Calculated properties

[r2SCAN] InGaZnO4 (amorphous, low density, 5.53 g/cm³), O atom (bonded to 1 In, 1 Ga and 2 Zn at 1.85 to 2.28 Å), non-defective cell, melt-quench realization 2 (remark: such values missed their lab check; a learned potential made the glass): nuclear quadrupole coupling constant C_Q of ¹⁷O = -3.86 MHz, electric field gradient asymmetry parameter = 0.18